Relaxed structures from a DFT study of SiHCl3 adsorbed on Si-terminated CoSi2(111) precovered with 16.1 Si per nm²

They can include metastable forms and reference structures, such as a clean host or a free molecule. Learned potentials proposed many of the starting structures, and made any amorphous part.

A slab (Cl3Co36HSi91), relaxed in rev-vdW-DF2 with the first 54 atoms held:
131
Lattice="11.3475 0 0 -5.6737 9.8272 0 0 0 32.5" pbc="T T F"
Si 0 2.184 6
Si 3.783 2.184 6
Si 7.565 2.184 6
Si -1.891 5.46 6
Si 1.891 5.46 6
Si 5.674 5.46 6
Si -3.782 8.735 6
Si 0 8.735 6
Si 3.783 8.735 6
Co 1.891 1.092 6.772
Co 5.674 1.092 6.772
Co 9.456 1.092 6.772
Co 0 4.368 6.772
Co 3.783 4.368 6.772
Co 7.565 4.368 6.772
Co -1.891 7.643 6.772
Co 1.891 7.643 6.772
Co 5.674 7.643 6.772
Si 0 0 7.544
Si 3.783 0 7.544
Si 7.565 0 7.544
Si -1.891 3.276 7.544
Si 1.891 3.276 7.544
Si 5.674 3.276 7.544
Si -3.783 6.552 7.544
Si 0 6.552 7.544
Si 3.783 6.552 7.544
Si 1.891 1.092 9.088
Si 5.674 1.092 9.088
Si 9.456 1.092 9.088
Si 0 4.368 9.088
Si 3.783 4.368 9.088
Si 7.565 4.368 9.088
Si -1.891 7.643 9.088
Si 1.891 7.643 9.088
Si 5.674 7.643 9.088
Co 0 0 9.861
Co 3.783 0 9.861
Co 7.565 0 9.861
Co -1.891 3.276 9.861
Co 1.891 3.276 9.861
Co 5.674 3.276 9.861
Co -3.783 6.552 9.861
Co 0 6.552 9.861
Co 3.783 6.552 9.861
Si 0 2.184 10.633
Si 3.783 2.184 10.633
Si 7.565 2.184 10.633
Si -1.891 5.46 10.633
Si 1.891 5.46 10.633
Si 5.674 5.46 10.633
Si -3.782 8.735 10.633
Si 0 8.735 10.633
Si 3.783 8.735 10.633
Si -1.856 3.256 12.182
Si 1.926 3.255 12.184
Si 5.71 3.255 12.184
Si -3.746 6.531 12.184
Si 0.034 6.531 12.184
Si 3.818 6.531 12.184
Si -5.638 9.808 12.184
Si -1.856 9.807 12.184
Si 1.926 9.808 12.184
Co 3.812 2.166 12.947
Co 1.921 5.442 12.946
Co 5.704 5.442 12.946
Co -3.752 8.719 12.947
Co 0.029 8.719 12.947
Co 3.812 8.719 12.946
Co 0.029 2.167 12.95
Co 7.594 2.167 12.95
Co -1.862 5.443 12.95
Si 1.914 1.079 13.711
Si 5.696 1.079 13.711
Si 9.479 1.079 13.71
Si 0.023 4.355 13.71
Si 3.805 4.354 13.708
Si 7.588 4.355 13.71
Si -1.868 7.63 13.711
Si 1.914 7.63 13.708
Si 5.697 7.631 13.708
Si 3.812 2.167 15.249
Si 1.922 5.443 15.247
Si 5.703 5.443 15.247
Si -3.753 8.719 15.249
Si 0.029 8.719 15.249
Si 3.812 8.717 15.247
Si 0.029 2.167 15.253
Si 7.595 2.167 15.253
Si -1.862 5.443 15.253
Co 3.811 4.352 16.047
Co 1.919 7.627 16.047
Co 5.701 7.628 16.047
Co 1.919 1.076 16.052
Co 5.7 1.076 16.053
Co 9.484 1.071 16.051
Co 0.032 4.354 16.051
Co 7.589 4.354 16.051
Co -1.863 7.629 16.053
Si -1.867 3.262 16.767
Si 1.918 3.261 16.776
Si 5.696 3.261 16.777
Si -3.759 6.54 16.777
Si 0.025 6.539 16.777
Si 3.807 6.538 16.774
Si -5.648 9.812 16.777
Si -1.867 9.813 16.78
Si 1.914 9.812 16.777
Si 1.921 1.074 18.377
Si 5.703 1.075 18.378
Si 9.486 1.064 18.375
Si 0.039 4.356 18.375
Si 3.813 4.354 18.37
Si 7.585 4.356 18.375
Si -1.861 7.627 18.378
Si 1.923 7.624 18.371
Si 5.7 7.626 18.371
Si -1.862 3.259 19.363
Si 1.927 3.261 19.41
Si 5.697 3.261 19.413
Si -3.758 6.54 19.41
Si 0.033 6.539 19.413
Si 3.811 6.535 19.414
Si -5.643 9.806 19.412
Si -1.862 9.811 19.417
Si 1.918 9.805 19.41
Cl 7.866 2.221 22.674
Cl -0.139 2.358 22.667
Cl -1.928 5.185 22.674
Si -1.848 3.254 23.348
H -1.845 3.253 24.823

A slab (Cl3Co36HSi91), relaxed in rev-vdW-DF2 with the first 54 atoms held:
131
Lattice="11.3475 0 0 -5.6737 9.8272 0 0 0 32.5" pbc="T T F"
Si 0 2.184 6
Si 3.783 2.184 6
Si 7.565 2.184 6
Si -1.891 5.46 6
Si 1.891 5.46 6
Si 5.674 5.46 6
Si -3.782 8.735 6
Si 0 8.735 6
Si 3.783 8.735 6
Co 1.891 1.092 6.772
Co 5.674 1.092 6.772
Co 9.456 1.092 6.772
Co 0 4.368 6.772
Co 3.783 4.368 6.772
Co 7.565 4.368 6.772
Co -1.891 7.643 6.772
Co 1.891 7.643 6.772
Co 5.674 7.643 6.772
Si 0 0 7.544
Si 3.783 0 7.544
Si 7.565 0 7.544
Si -1.891 3.276 7.544
Si 1.891 3.276 7.544
Si 5.674 3.276 7.544
Si -3.783 6.552 7.544
Si 0 6.552 7.544
Si 3.783 6.552 7.544
Si 1.891 1.092 9.088
Si 5.674 1.092 9.088
Si 9.456 1.092 9.088
Si 0 4.368 9.088
Si 3.783 4.368 9.088
Si 7.565 4.368 9.088
Si -1.891 7.643 9.088
Si 1.891 7.643 9.088
Si 5.674 7.643 9.088
Co 0 0 9.861
Co 3.783 0 9.861
Co 7.565 0 9.861
Co -1.891 3.276 9.861
Co 1.891 3.276 9.861
Co 5.674 3.276 9.861
Co -3.783 6.552 9.861
Co 0 6.552 9.861
Co 3.783 6.552 9.861
Si 0 2.184 10.633
Si 3.783 2.184 10.633
Si 7.565 2.184 10.633
Si -1.891 5.46 10.633
Si 1.891 5.46 10.633
Si 5.674 5.46 10.633
Si -3.782 8.735 10.633
Si 0 8.735 10.633
Si 3.783 8.735 10.633
Si -1.856 3.256 12.184
Si 1.927 3.255 12.184
Si 5.709 3.256 12.184
Si -3.748 6.531 12.182
Si 0.034 6.531 12.184
Si 3.818 6.531 12.184
Si -5.638 9.807 12.184
Si -1.857 9.806 12.184
Si 1.926 9.807 12.184
Co 0.03 2.167 12.947
Co 3.812 2.167 12.947
Co 7.595 2.167 12.946
Co -1.862 5.443 12.95
Co 1.921 5.442 12.947
Co 5.703 5.442 12.95
Co -3.753 8.718 12.95
Co 0.029 8.718 12.946
Co 3.812 8.718 12.946
Si 1.914 1.079 13.71
Si 5.696 1.079 13.709
Si 9.479 1.079 13.709
Si 0.023 4.355 13.71
Si 3.805 4.354 13.71
Si 7.588 4.354 13.71
Si -1.868 7.63 13.71
Si 1.914 7.63 13.709
Si 5.696 7.63 13.71
Si 0.029 2.167 15.249
Si 3.812 2.167 15.249
Si 7.595 2.166 15.248
Si 1.921 5.442 15.249
Si 0.03 8.719 15.248
Si 3.811 8.719 15.248
Si -1.862 5.443 15.253
Si 5.703 5.442 15.253
Si -3.753 8.718 15.253
Co 5.702 1.076 16.049
Co 9.483 1.076 16.049
Co 1.919 7.628 16.049
Co 1.919 1.077 16.051
Co 7.592 4.347 16.051
Co 0.028 4.351 16.051
Co 3.809 4.351 16.051
Co -1.86 7.63 16.051
Co 5.698 7.629 16.051
Si -1.866 3.26 16.777
Si 1.915 3.262 16.778
Si 5.697 3.261 16.777
Si -3.758 6.537 16.77
Si 0.026 6.537 16.777
Si 3.805 6.537 16.777
Si -5.65 9.815 16.777
Si -1.867 9.815 16.777
Si 1.915 9.813 16.776
Si 1.92 1.076 18.375
Si 5.705 1.075 18.373
Si 9.484 1.074 18.373
Si 3.811 4.35 18.375
Si 7.594 4.341 18.375
Si 0.03 4.35 18.375
Si -1.853 7.631 18.375
Si 1.92 7.628 18.373
Si 5.694 7.631 18.375
Si -1.859 3.256 19.411
Si 1.92 3.259 19.415
Si 5.7 3.256 19.413
Si -3.754 6.535 19.368
Si 0.032 6.534 19.413
Si 3.807 6.534 19.411
Si -5.646 9.814 19.413
Si -1.862 9.815 19.411
Si 1.92 9.811 19.416
Cl 7.635 4.608 22.678
Cl -2.104 7.541 22.679
Cl 5.898 7.467 22.681
Si -3.755 6.538 23.356
H -3.754 6.537 24.831

A slab (Cl3Co36HSi91), relaxed in rev-vdW-DF2 with the first 54 atoms held:
131
Lattice="11.3475 0 0 -5.6737 9.8272 0 0 0 32.5" pbc="T T F"
Si 0 2.184 6
Si 3.783 2.184 6
Si 7.565 2.184 6
Si -1.891 5.46 6
Si 1.891 5.46 6
Si 5.674 5.46 6
Si -3.782 8.735 6
Si 0 8.735 6
Si 3.783 8.735 6
Co 1.891 1.092 6.772
Co 5.674 1.092 6.772
Co 9.456 1.092 6.772
Co 0 4.368 6.772
Co 3.783 4.368 6.772
Co 7.565 4.368 6.772
Co -1.891 7.643 6.772
Co 1.891 7.643 6.772
Co 5.674 7.643 6.772
Si 0 0 7.544
Si 3.783 0 7.544
Si 7.565 0 7.544
Si -1.891 3.276 7.544
Si 1.891 3.276 7.544
Si 5.674 3.276 7.544
Si -3.783 6.552 7.544
Si 0 6.552 7.544
Si 3.783 6.552 7.544
Si 1.891 1.092 9.088
Si 5.674 1.092 9.088
Si 9.456 1.092 9.088
Si 0 4.368 9.088
Si 3.783 4.368 9.088
Si 7.565 4.368 9.088
Si -1.891 7.643 9.088
Si 1.891 7.643 9.088
Si 5.674 7.643 9.088
Co 0 0 9.861
Co 3.783 0 9.861
Co 7.565 0 9.861
Co -1.891 3.276 9.861
Co 1.891 3.276 9.861
Co 5.674 3.276 9.861
Co -3.783 6.552 9.861
Co 0 6.552 9.861
Co 3.783 6.552 9.861
Si 0 2.184 10.633
Si 3.783 2.184 10.633
Si 7.565 2.184 10.633
Si -1.891 5.46 10.633
Si 1.891 5.46 10.633
Si 5.674 5.46 10.633
Si -3.782 8.735 10.633
Si 0 8.735 10.633
Si 3.783 8.735 10.633
Si -1.857 3.255 12.184
Si 1.927 3.255 12.184
Si 5.708 3.256 12.182
Si -3.748 6.531 12.184
Si 0.035 6.531 12.184
Si 3.818 6.531 12.184
Si -5.638 9.807 12.184
Si -1.856 9.808 12.184
Si 1.927 9.808 12.184
Co 0.029 2.166 12.947
Co -1.862 5.442 12.946
Co 1.921 5.442 12.946
Co -3.753 8.719 12.947
Co 0.03 8.718 12.946
Co 3.812 8.719 12.947
Co 3.812 2.167 12.95
Co 7.594 2.167 12.95
Co 5.703 5.443 12.95
Si 1.914 1.079 13.711
Si 5.696 1.079 13.709
Si 9.479 1.079 13.711
Si 0.023 4.354 13.708
Si 3.805 4.355 13.71
Si 7.588 4.355 13.709
Si -1.869 7.63 13.708
Si 1.914 7.63 13.708
Si 5.696 7.63 13.711
Si 0.03 2.166 15.249
Si -1.861 5.443 15.247
Si 1.92 5.443 15.247
Si -3.753 8.718 15.249
Si 0.03 8.717 15.247
Si 3.812 8.718 15.249
Si 3.812 2.167 15.253
Si 7.594 2.167 15.253
Si 5.703 5.442 15.253
Co 0.027 4.352 16.047
Co -1.863 7.627 16.047
Co 1.918 7.627 16.047
Co 1.918 1.075 16.053
Co 5.701 1.071 16.051
Co 9.485 1.076 16.052
Co 3.806 4.354 16.051
Co 7.596 4.354 16.051
Co 5.701 7.629 16.053
Si -1.865 3.261 16.777
Si 1.913 3.261 16.777
Si 5.698 3.262 16.767
Si -3.758 6.54 16.777
Si 0.024 6.537 16.774
Si 3.806 6.539 16.777
Si -5.65 9.813 16.78
Si -1.868 9.812 16.777
Si 1.917 9.812 16.776
Si 1.921 1.074 18.378
Si 5.704 1.064 18.375
Si 9.486 1.075 18.377
Si 0.029 4.353 18.37
Si 3.803 4.356 18.375
Si 7.604 4.356 18.375
Si -1.859 7.625 18.371
Si 1.919 7.624 18.37
Si 5.703 7.627 18.378
Si -1.857 3.26 19.412
Si 1.914 3.261 19.41
Si 5.703 3.259 19.363
Si -3.749 6.539 19.411
Si 0.029 6.535 19.414
Si 3.807 6.539 19.412
Si -5.645 9.81 19.417
Si -1.864 9.805 19.412
Si 1.922 9.804 19.41
Cl 4.009 2.332 22.665
Cl 7.354 2.252 22.662
Cl 5.751 5.188 22.668
Si 5.705 3.256 23.341
H 5.707 3.254 24.817

A slab (Cl3Co36HSi91), relaxed in rev-vdW-DF2 with the first 54 atoms held:
131
Lattice="11.3475 0 0 -5.6737 9.8272 0 0 0 32.5" pbc="T T F"
Si 0 2.184 6
Si 3.783 2.184 6
Si 7.565 2.184 6
Si -1.891 5.46 6
Si 1.891 5.46 6
Si 5.674 5.46 6
Si -3.782 8.735 6
Si 0 8.735 6
Si 3.783 8.735 6
Co 1.891 1.092 6.772
Co 5.674 1.092 6.772
Co 9.456 1.092 6.772
Co 0 4.368 6.772
Co 3.783 4.368 6.772
Co 7.565 4.368 6.772
Co -1.891 7.643 6.772
Co 1.891 7.643 6.772
Co 5.674 7.643 6.772
Si 0 0 7.544
Si 3.783 0 7.544
Si 7.565 0 7.544
Si -1.891 3.276 7.544
Si 1.891 3.276 7.544
Si 5.674 3.276 7.544
Si -3.783 6.552 7.544
Si 0 6.552 7.544
Si 3.783 6.552 7.544
Si 1.891 1.092 9.088
Si 5.674 1.092 9.088
Si 9.456 1.092 9.088
Si 0 4.368 9.088
Si 3.783 4.368 9.088
Si 7.565 4.368 9.088
Si -1.891 7.643 9.088
Si 1.891 7.643 9.088
Si 5.674 7.643 9.088
Co 0 0 9.861
Co 3.783 0 9.861
Co 7.565 0 9.861
Co -1.891 3.276 9.861
Co 1.891 3.276 9.861
Co 5.674 3.276 9.861
Co -3.783 6.552 9.861
Co 0 6.552 9.861
Co 3.783 6.552 9.861
Si 0 2.184 10.633
Si 3.783 2.184 10.633
Si 7.565 2.184 10.633
Si -1.891 5.46 10.633
Si 1.891 5.46 10.633
Si 5.674 5.46 10.633
Si -3.782 8.735 10.633
Si 0 8.735 10.633
Si 3.783 8.735 10.633
Si -1.857 3.256 12.183
Si 1.926 3.255 12.184
Si 5.709 3.256 12.183
Si -3.748 6.531 12.183
Si 0.034 6.531 12.184
Si 3.818 6.531 12.184
Si -5.638 9.807 12.184
Si -1.856 9.807 12.184
Si 1.926 9.808 12.184
Co 0.029 2.167 12.948
Co 3.811 2.167 12.948
Co 7.594 2.168 12.95
Co 1.921 5.443 12.945
Co -3.753 8.719 12.948
Co 0.029 8.718 12.945
Co 3.812 8.719 12.945
Co -1.863 5.443 12.95
Co 5.703 5.442 12.95
Si 1.914 1.079 13.711
Si 5.696 1.079 13.709
Si 9.479 1.079 13.709
Si 0.022 4.355 13.709
Si 3.805 4.354 13.709
Si 7.587 4.355 13.712
Si -1.869 7.63 13.709
Si 1.914 7.63 13.708
Si 5.696 7.63 13.709
Si 1.92 5.444 15.247
Si 0.03 8.718 15.247
Si 3.811 8.718 15.247
Si 0.029 2.167 15.25
Si 3.812 2.167 15.25
Si 7.594 2.167 15.253
Si -1.862 5.443 15.253
Si 5.703 5.443 15.253
Si -3.753 8.718 15.25
Co 5.7 1.073 16.049
Co 9.484 1.073 16.049
Co 0.03 4.353 16.049
Co 3.807 4.353 16.049
Co -1.862 7.63 16.049
Co 1.918 7.628 16.049
Co 5.699 7.63 16.049
Co 1.918 1.076 16.053
Co 7.592 4.352 16.055
Si -1.865 3.261 16.775
Si 1.915 3.261 16.778
Si 5.695 3.261 16.775
Si -3.758 6.54 16.775
Si 0.025 6.538 16.775
Si 3.806 6.538 16.775
Si -5.649 9.814 16.778
Si -1.868 9.814 16.778
Si 1.915 9.813 16.775
Si 1.921 1.075 18.378
Si 5.703 1.069 18.373
Si 9.486 1.069 18.373
Si 0.035 4.354 18.373
Si 3.805 4.354 18.373
Si 7.594 4.351 18.382
Si -1.856 7.63 18.373
Si 1.92 7.627 18.372
Si 5.697 7.631 18.373
Si -1.855 3.255 19.391
Si 1.919 3.26 19.417
Si 5.694 3.256 19.391
Si -3.755 6.544 19.39
Si 0.031 6.537 19.414
Si 3.807 6.537 19.413
Si -5.646 9.811 19.417
Si -1.863 9.811 19.418
Si 1.92 9.808 19.414
Cl 7.589 2.432 22.7
Cl -2.089 5.328 22.693
Cl 5.914 5.325 22.694
Si 7.587 4.364 23.376
H 7.587 4.367 24.851

A slab (Cl3Co36HSi91), relaxed in rev-vdW-DF2 with the first 54 atoms held:
131
Lattice="11.3475 0 0 -5.6737 9.8272 0 0 0 32.5" pbc="T T F"
Si 0 2.184 6
Si 3.783 2.184 6
Si 7.565 2.184 6
Si -1.891 5.46 6
Si 1.891 5.46 6
Si 5.674 5.46 6
Si -3.782 8.735 6
Si 0 8.735 6
Si 3.783 8.735 6
Co 1.891 1.092 6.772
Co 5.674 1.092 6.772
Co 9.456 1.092 6.772
Co 0 4.368 6.772
Co 3.783 4.368 6.772
Co 7.565 4.368 6.772
Co -1.891 7.643 6.772
Co 1.891 7.643 6.772
Co 5.674 7.643 6.772
Si 0 0 7.544
Si 3.783 0 7.544
Si 7.565 0 7.544
Si -1.891 3.276 7.544
Si 1.891 3.276 7.544
Si 5.674 3.276 7.544
Si -3.783 6.552 7.544
Si 0 6.552 7.544
Si 3.783 6.552 7.544
Si 1.891 1.092 9.088
Si 5.674 1.092 9.088
Si 9.456 1.092 9.088
Si 0 4.368 9.088
Si 3.783 4.368 9.088
Si 7.565 4.368 9.088
Si -1.891 7.643 9.088
Si 1.891 7.643 9.088
Si 5.674 7.643 9.088
Co 0 0 9.861
Co 3.783 0 9.861
Co 7.565 0 9.861
Co -1.891 3.276 9.861
Co 1.891 3.276 9.861
Co 5.674 3.276 9.861
Co -3.783 6.552 9.861
Co 0 6.552 9.861
Co 3.783 6.552 9.861
Si 0 2.184 10.633
Si 3.783 2.184 10.633
Si 7.565 2.184 10.633
Si -1.891 5.46 10.633
Si 1.891 5.46 10.633
Si 5.674 5.46 10.633
Si -3.782 8.735 10.633
Si 0 8.735 10.633
Si 3.783 8.735 10.633
Si -1.855 3.256 12.184
Si 1.927 3.256 12.184
Si 5.71 3.257 12.183
Si -3.747 6.531 12.184
Si 0.036 6.531 12.184
Si 3.818 6.532 12.182
Si -5.638 9.807 12.184
Si -1.856 9.807 12.184
Si 1.928 9.807 12.184
Co 0.03 2.167 12.947
Co 3.812 2.167 12.946
Co 7.595 2.168 12.947
Co -1.861 5.443 12.947
Co 1.921 5.443 12.949
Co 5.704 5.443 12.95
Co -3.752 8.719 12.947
Co 0.03 8.718 12.946
Co 3.813 8.719 12.95
Si 1.915 1.079 13.709
Si 5.697 1.079 13.708
Si 9.48 1.079 13.71
Si 0.023 4.355 13.711
Si 3.806 4.355 13.709
Si 7.588 4.355 13.71
Si -1.868 7.63 13.71
Si 1.915 7.631 13.709
Si 5.698 7.631 13.709
Si 0.03 2.168 15.25
Si 3.812 2.166 15.248
Si 7.595 2.167 15.25
Si -1.86 5.443 15.25
Si -3.75 8.72 15.249
Si 0.029 8.719 15.248
Si 1.922 5.443 15.251
Si 5.704 5.443 15.252
Si 3.813 8.719 15.253
Co 5.701 1.076 16.047
Co 3.811 4.349 16.05
Co 1.917 7.63 16.05
Co 5.706 7.631 16.05
Co 1.92 1.078 16.05
Co 9.485 1.078 16.051
Co 0.029 4.353 16.052
Co 7.595 4.352 16.051
Co -1.862 7.628 16.05
Si -1.865 3.263 16.779
Si 1.916 3.262 16.779
Si 5.7 3.261 16.776
Si -3.756 6.537 16.776
Si 0.025 6.537 16.779
Si 3.808 6.538 16.767
Si -5.648 9.815 16.776
Si -1.867 9.813 16.777
Si 1.916 9.815 16.776
Si 1.924 1.077 18.375
Si 5.701 1.074 18.371
Si 9.484 1.077 18.376
Si 3.813 4.34 18.374
Si 7.596 4.348 18.375
Si 0.031 4.351 18.377
Si -1.859 7.628 18.375
Si 1.911 7.633 18.374
Si 5.71 7.63 18.371
Si -1.861 3.26 19.415
Si 1.92 3.258 19.418
Si 5.705 3.255 19.41
Si -3.748 6.533 19.407
Si 0.028 6.535 19.419
Si 3.806 6.532 19.366
Si -5.644 9.816 19.407
Si -1.862 9.811 19.415
Si 1.917 9.815 19.41
H 5.778 7.676 21.645
Cl 4.814 5.181 22.774
Si 4.998 7.222 22.816
Cl 3.138 8.082 22.784
Cl 5.969 7.775 24.526
